YTaW4 (space group F-43m), Zr substituting for Ta, 1 in 4
functional: DFT-PBE
electronic density of states near the Fermi level (within about 0.4 eV): 0.537 states/eV per atom

CsCl-type YAu
functional: DFT-PBE
electronic density of states near the Fermi level (within about 0.4 eV): 0.674 states/eV per atom